Computed values

CsCdBrCl2 (P4/mmm)
functional: r2SCAN+rVV10 shifted to the HSE06 gap
RI at 589 nm (polarization ⊥ c): 1.87
nc(589 nm): 1.92

monoclinic K2Hg2Br5 (potassium mercury bromide) (C2/m)
functional: r2SCAN+rVV10
interband imaginary permittivity ε″ at 3 eV: 1.0
interband imaginary permittivity ε″ at 5 eV: 1.2

monoclinic BrRhS (C2/m)
functional: r2SCAN+rVV10 shifted to the HSE06 gap
refractive index in the long-wavelength limit: 2.97
optical dielectric constant: 8.85
589 nm refractive index: 3.55
zero-frequency electronic birefringence Δn(0): 0.550
optical anisotropy Δn (589 nm): 0.664
direct absorption onset at α = 1 μm⁻¹: 2.09 eV

LiPbAcTe3 (P21/m)
functional: r2SCAN+rVV10
n(Te 5s) per atom summed over filled states: 1.7
DOS-weighted average of E − E_VBM over occupied Te 5s states: -10.27 eV
n(Te 5p) per atom summed over filled states: 4.6
DOS-weighted average of E − E_VBM over occupied Te 5p states: -1.72 eV

monoclinic InAlF4 (indium aluminum fluoride) (C2/m)
functional: r2SCAN+rVV10
principal EFG component Vzz at the In site: 5.88 ×10²¹ V/m²
In-site field-gradient asymmetry parameter: 0.88
modulus of the indium nuclear quadrupole coupling e²Qq/h: 110 MHz
highest-frequency In NQR line: 17.1 MHz
principal EFG component Vzz at the Al site: -1.82 ×10²¹ V/m²
Al-site field-gradient asymmetry parameter: 0.97

triclinic Zr2NiAl intermetallic (P-1)
functional: r2SCAN
shear modulus G: 40.7 GPa
E: 110 GPa
Poisson's ratio (μ): 0.35
D_calc: 6.22 g/cm^3
bulk modulus under hydrostatic loading: 123 GPa
elastic anisotropy index Aᵁ: 1.8

tetragonal CaCo4In6 intermetallic (I-42m)
functional: r2SCAN
n(Co 3d) per atom summed over filled states: 7.8
occupied Co 3d band centre relative to EF: -2.32 eV
n(In 5s) per atom summed over filled states: 1.3
occupied In 5s band centre relative to EF: -5.46 eV
n(In 5p) per atom summed over filled states: 2.2
occupied In 5p band centre relative to EF: -3.01 eV

tetragonal BaAg2CrS4 (barium silver chromium sulfide) (I-42m)
functional: r2SCAN
site-averaged Cr spin moment (incl. induced contributions): 2 μB

LaRh3Sb (Imma)
functional: r2SCAN
spectral width of the indefinite-permittivity range: 0.00 eV
average interband ε₂ between 800 and 2500 nm: 43

AgCoIrF6 (P-31c)
functional: r2SCAN+U
n(Ag 4d) per atom summed over filled states: 9.9
DOS-weighted average of E − E_VBM over occupied Ag 4d states: -1.38 eV
n(Co 3d) per atom summed over filled states: 7.1
DOS-weighted average of E − E_VBM over occupied Co 3d states: -3.42 eV
n(Ir 5d) per atom summed over filled states: 7.0
DOS-weighted average of E − E_VBM over occupied Ir 5d states: -1.81 eV

CuHg2Pt2O6 (C2/m)
functional: HSE06
calculated band-gap energy: 0.0 eV

C14H9ClN2 (P21)
functional: r2SCAN+rVV10
principal EFG component Vzz at the Cl site: 35.2 ×10²¹ V/m²
Cl-site field-gradient asymmetry parameter: 0.12
modulus of the chlorine nuclear quadrupole coupling e²Qq/h: 69.4 MHz
highest-frequency Cl NQR line: 34.8 MHz